Simulation summary

amorphous SiO2 with 4.1 × 10¹⁴ OH groups/cm², reaction O-H* + O-Ti(C5H5)(NMe2)2* → (O)2Ti(C5H5)(NMe2)* + HNMe2 (later ligand exchange; following O-H* + TiCp(NMe2)3 → O-Ti(C5H5)(NMe2)2* + HNMe2; the grafted Ti is bonded to one O of the surface), slab area 1.45 nm² per cell; rev-vdW-DF2//r2SCAN+rVV10 (remark: r2SCAN+rVV10 missed its lab check on barriers; one patch of a glass that a learned potential made); activation barrier: 0.31 eV; reverse barrier (from the adsorbed products): 0.64 eV; overall barrier (largest rise from any state to a later one, desorption included): 0.45 eV
Si(100)-2×1 slab with the dangling bond of every dimer atom saturated by one H, reaction Si-H* + AlCl3 → Si-Cl* + AlHCl2 (ligand's swap with surface hydrogen), slab area 1.18 nm² per cell; HSE06-D3(BJ)//r2SCAN+rVV10 (remark: not checked against measurements); activation barrier (from the adsorbed state): 0.83 eV; transition-state energy (relative to the separated reactants): -0.08 eV; reverse barrier (from the adsorbed products): 0.41 eV; overall barrier (largest rise from any state to a later one, desorption included): 1.43 eV